otherwise clean Si(001)-2×1, strained by −1.5% in its plane, reaction PH2* → PH* + H* (decomposition of an adsorbed fragment; the group's H moves to a surface Si atom that is two bonds from its site, and its P atom bonds to a surface Si atom that is two bonds from its site) at the two atoms of one dimer (Si-PH2 and Si-H), 2.29 nm² cell
functional: transition-state theory on RPBE//r²SCAN+rVV10
remark: r2SCAN+rVV10 missed its lab check on barriers; a bare dimer is flat rather than buckled in some state
log10(k/s⁻¹) at 400 °C: 5.6
log10(k/s⁻¹) at 600 °C: 7.2
log10(k/s⁻¹) at 800 °C: 8.3
log10(k/s⁻¹) at 1000 °C: 9.0

α-cristobalite SiO<sub>2</sub>(101) with 4.9 Q3 silanols (single Si-OH) per nm², reaction O-TaCl4* + AlMe3 → O-TaMeCl3* + AlMe2Cl (ligand swap with a co-reactant; following O-H* + TaCl5 → O-TaCl4* + HCl; the grafted Ta is bonded to one O and one OH of the surface), periodic surface cell, 1.63 nm²
functional: transition-state theory on r²SCAN+rVV10
remark: not checked against measurements; the products lie above the transition state
log10 k (s⁻¹) for barrier crossing from the adsorbed state, 100 °C: 8.4
log10 k (s⁻¹) for barrier crossing from the adsorbed state, 200 °C: 9.2
log10 k (s⁻¹) for barrier crossing from the adsorbed state, 300 °C: 9.7
log10 k (s⁻¹) for barrier crossing from the adsorbed state, 400 °C: 10.0

Si(001)-(2×1):H surface with SB steps of the rebonded type, bare only at the reaction site, reaction PH3(g) → PH2* + H* (dissociative adsorption) at two neighbouring rebonded atoms at a step's foot (bare Ge and bare Ge), periodic surface cell, 4.73 nm²
functional: transition-state theory on HSE06-D3(BJ)//r²SCAN+rVV10
remark: r2SCAN+rVV10 missed its lab check on barriers
log10 k (s⁻¹) for barrier crossing from the adsorbed state, 400 °C: 10.8
log10 k (s⁻¹) for barrier crossing from the adsorbed state, 600 °C: 11.1
log10 k (s⁻¹) for barrier crossing from the adsorbed state, 800 °C: 11.3
log10 k (s⁻¹) for barrier crossing from the adsorbed state, 1000 °C: 11.5